First-principles data

* (100) Cu<sub>2</sub>Ta<sub>4</sub>O<sub>11</sub> surface (C2/c): r2SCAN+U γ<sub>surf</sub> 1.1 J m⁻²